Simulation summary

DFT (r2SCAN) predicts that an O atom (bonded to 1 In and 3 Zn; 3.28 Å from the defect) at an O vacancy (charge +2; the missing O was bonded to 1 In, 1 Ga and 2 Zn; nearest metals In at 2.2 Å, Ga at 2.4 Å, Zn at 2.4 Å, Zn at 2.5 Å and In at 3.6 Å) in amorphous InGaZnO4 (cooled at 270 K/ps) (remark: such values missed their lab check; a learned potential made the glass; the sign means little, as η is near 1) has a quadrupole coupling C_Q of ¹⁷O of 2.79 MHz and a field-gradient asymmetry η of 0.92.